DFT results

DFT (r2SCAN) run on As_Si at the coincidence-site-lattice interface between Si-terminated NiSi2(111) and Ti-terminated TiN(111), lowest-energy site, one solute atom per 0.88 nm², 7:12 surface unit cell match, twist angle 10.9°, TiN strain -2.8% and -2.8% (remark: an idealized interface, with no sites tried inside the TiN) finished: shortest As-Ni distance from the solute = 2.38 Å, shortest As-Ti distance from the solute = 2.61 Å, shortest As-Si distance from the solute = 2.88 Å, Bader charge of the As solute = -0.81 e, Voronoi volume of the As solute = 15.3 Å³